Calculated properties

When the reaction SiH2I2* → SiHI2* + H* on Ru/Si-terminated CsCl-type RuSi(110) precovered with 2.1 tmm per nm² (0.97 nm² cell, tmm: trimethylenemethane) is calculated with rev-vdW-DF2 (remark: this method missed its lab check on clean surfaces' barriers; the surface itself rearranges; the layer rearranges into a higher form than its reference, and a lower one may exist; the barrier may be too low, as DFT didn't follow the whole path), the E_a,rev (from separately adsorbed products) is 1.13 eV and the E_a,app (from the gas-phase reactant) is -1.26 eV. When Si3H8* → SiH3SiHSiH3* + H* on the Si-terminated NbSi2(10-12) surface with 7.8 CH3/nm² preadsorbed (1.53 nm² of surface per periodic cell) is calculated with RPBE//rev-vdW-DF2 (remark: the surface itself rearranges; the layer rearranges into a higher form than its reference, and a lower one may exist; an adsorbed state may be short-lived; the barrier may be too high, as the path starts above the reactants' lowest state; may include a further rebuilding of the surface), the E_a,rev (from separately adsorbed products) is 0.86 eV. When the reaction RhCl(CO)* → RhCl* + CO* on Al/Rh-terminated RhAl(110) precovered with 4.0 Cl per nm² (1.01 nm² cell) is calculated with r2SCAN+rVV10//rev-vdW-DF2 (remark: the same calculation in rev-vdW-DF2 missed its lab check on clean surfaces' barriers; the barrier may be too high, as the path starts above the reactants' lowest state), the E_a,rev (from separately adsorbed products) is 0.39 eV and the change in transition-state energy from the clean surface, with both energies relative to the gas is 0.54 eV. When the reaction HCl* → Cl* + H* on Al/Ir-terminated IrAl(110) precovered with 7.8 Cl per nm² (1.02 nm² of surface per periodic cell) is calculated with RPBE//rev-vdW-DF2 (remark: the layer rearranges into a higher form than its reference, and a lower one may exist; the barrier may be too high, as the path starts above the reactants' lowest state), the E_a,rev (from separately adsorbed products) is 0.71 eV. We ran rev-vdW-DF2 on the surface step Si3H8* → SiH3SiH2* + SiH3* on Si-terminated tetragonal MoSi2(112) with a preadsorbed N(CH3)2 coverage of 4.0 nm⁻² (1.24 nm² of surface per periodic cell) (remark: this method missed its lab check on clean surfaces' barriers; an adsorbed state may be short-lived; only an estimate, as no saddle converged) and found that its E_a,rev (from separately adsorbed products) is 1.95 eV. We ran rev-vdW-DF2 on the reaction SiH4* → SiH3* + H* on Si-terminated IrSi(011) (axes b < a < c) precovered with 4.4 PF3 per nm² (1.57 nm² of surface per periodic cell) (remark: this method missed its lab check on clean surfaces' barriers; an adsorbed state may be short-lived; the saddle is mainly another motion than the bond's breaking) and found that its E_a,rev (from separately adsorbed products) is 0.81 eV. When the step H2* + F* → HF* + H* on Rh(111) with a preadsorbed F coverage of 11.9 nm⁻² (1.01 nm² of surface per periodic cell) is calculated with RPBE//rev-vdW-DF2 (remark: an adsorbed state may be short-lived), the E_a,rev (from separately adsorbed products) is 2.03 eV. When the decomposition of HCHO* to HCO* + H* on the (0001) surface of ruthenium precovered with ethylbenzene at 1.3 molecules per square nanometer (1.59 nm² cell, PhEt: ethylbenzene) is calculated with rev-vdW-DF2 (remark: this method missed its lab check on clean surfaces' barriers; an adsorbed state may be short-lived), the E_a,rev (from separately adsorbed products) is 0.60 eV.